{"formula": "product complex (PC) of the gas-phase protolysis reaction Al(N(CH3)2)3 + HBr → Al(N(CH3)2)2Br + HN(CH3)2", "case": "spin-zero state", "xc": "PW6B95-D3(BJ)//ωB97X-D3(BJ)", "remark": "not checked against measurements", "enthalpy at 298 K relative to the separated reactants [kJ/mol]": -206.2}
{"formula": "second transition state in the aqueous cleavage of the Si-O bond of Si(OH)3-OH by F⁻", "case": "6 further explicit waters, etchant at 1 mol/L, associative path; at this point: Si-O breaks and 2 H transfers", "xc": "ωB97M-V/SMD//B3LYP-D4", "Si-O Wiberg bond order (bond to the leaving group)": 0.30, "intrinsic atomic orbital charge on the central Si [e]": 1.92, "intrinsic atomic orbital charge on the leaving O [e]": -0.78}
{"formula": "otherwise hydrogen-terminated Si(111) surface", "case": "reaction Si3H8(g) → SiH(SiH3)2* + H* (dissociative adsorption) at two neighbouring top atoms (bare Si and bare Si), cell cross-section 1.15 nm² parallel to the surface", "xc": "HSE06-D3(BJ)//r²SCAN+rVV10", "remark": "not checked against measurements", "adsorption energy before reaction (negative if bound) [eV]": -0.63, "reaction energy (from the separated reactants to the product) [eV]": -2.97}
{"formula": "monoclinic HfO2", "sg": "#14", "case": "Ca–S defect pair (Ca_Hf–S_O), defect charge -2, O site with CN = 3, host d(O–Hf) = 2.04–2.14 Å", "xc": "r²SCAN", "Bader charge of O (mean over 2 atoms 3.4 Å from the defect's centre) [e]": -1.35, "Bader charge of O (mean over 2 atoms 3.5 Å from the defect's centre) [e]": -1.35, "Bader charge of O (one atom 3.9 Å from the defect's centre, the lower in value of 2 sorts there) [e]": -1.35, "Bader charge of O (one atom 3.9 Å from the defect's centre, the higher in value of 2 sorts there) [e]": -1.29, "Bader charge of Hf (one atom 4.0 Å from the defect's centre) [e]": 2.62}